DFT results

According to HSE06 hybrid DFT, an O vacancy with added Cl near the interface of amorphous Al2O3 on amorphous SiO2 (1.2 Å into the amorphous Al2O3 from interface 1) (remark: one site in one model; shallow levels aren't counted; includes a wider rearrangement of the stack) has a stable charge with the Fermi level at the VBM of amorphous Al2O3 of 1 e and a stable charge with the Fermi level at the CBM of amorphous Al2O3 of -1 e.